Simulation summary

O(2×2)/Ru(0001) surface with hcp-site O at 1/4 ML coverage, surface Ru atom (bonded to O and 9 Ru, and to Mo of the adsorbate; 1.2 Å below the adsorbate-free surface's top heavy atom; one of 2 alike) beside reacted Mo(C6H6)2 (split into C6H6Mo (on O and Ru) and C6H6 (with no bond to the surface)), surface concentration Γ = 0.99 nm⁻²
functional: PBEsol ΔSCF on r²SCAN+rVV10 geometries
remark: its lab check passed, but had no case like this; other products may be lower
Ru 3d5/2 core-level binding energy (CLBE, Fermi-level reference, aligned to one measured peak): 280.07 eV
E_B(Ru 3d5/2) − E_B(substrate Ru 3d5/2): 0.07 eV